{"compound": "PtAu3Sn4", "space_group": "P2/m", "method": "PBEsol", "average Au-site bond length (8 nearest neighbors) [Å]": 2.833}